{"compound": "organosilicate glass (SiCOH) with CH3/Si = 1/3 (Si30C10O55H30 model)", "system": "reaction Si-CH3 + NH3 → Si-NH2 + CH4 of one molecule with one Si-CH3 bond, pre-reactive complex, one typical scissile bond (1.83 Å), attack at Si bearing 3 O and 1 C, leaving-group C attached to 3 H and 1 Si at 109°, 111° and 112° to the scissile bond", "method": "r²SCAN+rVV10", "remark": "the glass is a bond-switching model", "Bader charge on the attacked Si atom [e]": 3.16, "atoms-in-molecules (AIM) net charge of the leaving carbon [e]": -0.83, "Bader charge on the N atom of the molecule [e]": -1.18, "atoms-in-molecules (AIM) net charge of the transferred hydrogen [e]": 0.38}
{"compound": "methylated silica glass (SiCOH) with equal numbers of methyl groups and Si atoms (simulation cell Si22C22O33H66)", "system": "reaction Si-O + NH3 → Si-NH2 + H-O of one molecule with one Si-O bond, activated complex for one scissile bond of 1.63 Å, chosen for a low-energy TS, Si under attack linked to 3 O and 1 C, leaving-group O linked to 2 Si at 140° to that bond", "method": "r²SCAN+rVV10", "remark": "the glass is a bond-switching model", "Bader charge on the attacked Si atom [e]": 3.10, "atoms-in-molecules (AIM) net charge of the leaving oxygen [e]": -1.56, "Bader charge on the N atom of the molecule [e]": -1.52, "atoms-in-molecules (AIM) net charge of the transferred hydrogen [e]": 0.54}
{"compound": "hydrogenated amorphous silicon carbonitride (a-SiCN:H, 39 at.% H, Si36N22C28H54 cell)", "system": "reaction Si-N + NH3 → Si-NH2 + H-N of one molecule with one Si-N bond, at one 1.79 Å bond picked for a low product, with the attacked Si bonded to 4 N, and the leaving N to 3 Si at angles of 112° and 127° to the bond, with the molecule beside it, before it reacts", "method": "r²SCAN+rVV10", "remark": "the glass is a bond-switching model", "Bader charge on the attacked Si atom [e]": 3.08, "atoms-in-molecules (AIM) net charge of the leaving nitrogen [e]": -2.32, "Bader charge on the N atom of the molecule [e]": -1.18, "atoms-in-molecules (AIM) net charge of the transferred hydrogen [e]": 0.39}
{"compound": "a-SiN:H with 20 at.% H (Si44N62H26 model)", "system": "reaction Si-H + HF → Si-F + H2 of one molecule with one Si-H bond, at one 1.48 Å bond picked for a low transition state, with the attacked Si bonded to H at 1.48, N at 1.71, N at 1.76 and N at 1.79 Å, and the leaving H to 1 Si, at the transition state", "method": "r²SCAN+rVV10", "remark": "the glass is a bond-switching model; other bonds change too; the highest of 2 saddles; a higher saddle may lie on the way", "Bader charge on the attacked Si atom [e]": 2.96, "atoms-in-molecules (AIM) net charge of the leaving hydrogen [e]": -0.29, "Bader charge on the F atom of the molecule [e]": -0.76, "atoms-in-molecules (AIM) net charge of the transferred hydrogen [e]": 0.28}
{"compound": "amorphous carbon-doped silicon oxide (SiCOH) with a methyl/Si molar ratio of two thirds (represented by Si27C18O45H54)", "system": "reaction Si-O + HF → Si-F + H-O of one molecule with one Si-O bond, initial state with the molecule beside one typical 1.63 Å bond, which joins the target Si (neighbors: 3 O, 1 C) to the leaving O (neighbors: 2 Si, bond angle 145°)", "method": "r²SCAN+rVV10", "remark": "the glass is a bond-switching model", "Bader charge on the attacked Si atom [e]": 3.15, "atoms-in-molecules (AIM) net charge of the leaving oxygen [e]": -1.64, "Bader charge on the F atom of the molecule [e]": -0.81, "atoms-in-molecules (AIM) net charge of the transferred hydrogen [e]": 0.77}
{"compound": "FSG dielectric (SiOF) with [F] = 7 at.% (Si36F8O68)", "system": "reaction Si-O + H2O → Si-OH + H-O of one molecule with one Si-O bond, at one typical 1.62 Å bond of the attacked SiO4 unit, leaving O shared by 2 Si with a bond angle of 150°, molecule adjacent prior to reaction", "method": "r²SCAN+rVV10", "remark": "the glass is a bond-switching model", "Bader charge on the attacked Si atom [e]": 3.28, "atoms-in-molecules (AIM) net charge of the leaving oxygen [e]": -1.64, "Bader charge on the O atom of the molecule [e]": -1.25, "atoms-in-molecules (AIM) net charge of the transferred hydrogen [e]": 0.61}
{"compound": "non-crystalline SiOCN with 11 atom % H (represented by Si40O40N18C10H14)", "system": "reaction Si-N + H2 → Si-H + H-N of one molecule with one Si-N bond, at one 1.73 Å bond picked as typical, with the attacked Si bonded to 2 O, 1 N and 1 C, and the leaving N to 3 Si at angles of 116° and 118° to the bond, in the product", "method": "r²SCAN+rVV10", "remark": "the glass is a bond-switching model; the attacked bond doesn't fully break", "Bader charge on the attacked Si atom [e]": 2.99, "atoms-in-molecules (AIM) net charge of the leaving nitrogen [e]": -2.00, "Bader charge of the molecule's attacking hydrogen [e]": -0.68, "atoms-in-molecules (AIM) net charge of the transferred hydrogen [e]": 0.44}
{"compound": "hydrogenated amorphous silicon carbide (SiC:H) with 42% H (modelled as Si40C44H60)", "system": "reaction Si-C + HF → Si-F + H-C of one molecule with one Si-C bond, at one 1.95 Å bond picked as typical, with the attacked Si bonded to 1 H and 3 C, and the leaving C to 4 Si at angles of 108°, 109° and 110° to the bond, before the molecule comes", "method": "r²SCAN+rVV10", "remark": "the glass is a bond-switching model", "Bader charge on the attacked Si atom [e]": 2.70, "atoms-in-molecules (AIM) net charge of the leaving carbon [e]": -2.62}
{"compound": "Si42C10O64 model of amorphous silicon oxycarbide containing 9 at.% carbon and no hydrogen", "system": "reaction Si-C + H2O → Si-OH + H-C of one molecule with one Si-C bond, at one 1.89 Å bond picked as typical, with the attacked Si bonded to 3 O and 1 C, and the leaving C to 4 Si at angles of 107°, 114° and 117° to the bond, in the product", "method": "r²SCAN+rVV10", "remark": "the glass is a bond-switching model", "Bader charge on the attacked Si atom [e]": 3.24, "atoms-in-molecules (AIM) net charge of the leaving carbon [e]": -2.12, "Bader charge on the O atom of the molecule [e]": -1.48, "atoms-in-molecules (AIM) net charge of the transferred hydrogen [e]": 0.01}
{"compound": "non-crystalline SiBCN with 8 atom % H (represented by Si28B24N54C8H10)", "system": "reaction Si-N + H2O → Si-OH + H-N of one molecule with one Si-N bond, at one 1.74 Å bond picked as typical, with the attacked Si bonded to 4 N, and the leaving N to 1 B and 2 Si at angles of 116° and 121° to the bond, at the transition state", "method": "r²SCAN+rVV10", "remark": "the glass is a bond-switching model; other bonds change too; the attacked bond doesn't fully break", "Bader charge on the attacked Si atom [e]": 3.13, "atoms-in-molecules (AIM) net charge of the leaving nitrogen [e]": -2.16, "Bader charge on the O atom of the molecule [e]": -1.37, "atoms-in-molecules (AIM) net charge of the transferred hydrogen [e]": 0.54}
{"compound": "amorphous SiO2 of ordinary density, built by bond switching", "system": "reaction Si-O + NH3 → Si-NH2 + H-O of one molecule with one Si-O bond, at one 1.61 Å bond picked as typical, with the attacked Si bonded to 4 O, and the leaving O to 2 Si at an angle of 132° to the bond, at the transition state", "method": "r²SCAN+rVV10", "remark": "the glass is a bond-switching model; the attacked bond doesn't fully break", "Bader charge on the attacked Si atom [e]": 3.24, "atoms-in-molecules (AIM) net charge of the leaving oxygen [e]": -1.52, "Bader charge on the N atom of the molecule [e]": -1.55, "atoms-in-molecules (AIM) net charge of the transferred hydrogen [e]": 0.63}
{"compound": "hydrogenated amorphous silicon carbonitride (a-SiCN:H, 21 at.% H, Si46N32C26H28 cell)", "system": "reaction Si-C + H2O → Si-OH + H-C of one molecule with one Si-C bond, at one 2.08 Å bond picked as typical, with the attacked Si bonded to 1 H, 1 N and 2 C, and the leaving C to 1 H and 3 Si at angles of 93°, 120° and 138° to the bond, in the product", "method": "r²SCAN+rVV10", "remark": "the glass is a bond-switching model; other bonds change too", "Bader charge on the attacked Si atom [e]": 2.93, "atoms-in-molecules (AIM) net charge of the leaving carbon [e]": -1.46, "Bader charge on the O atom of the molecule [e]": -1.50, "atoms-in-molecules (AIM) net charge of the transferred hydrogen [e]": -0.02}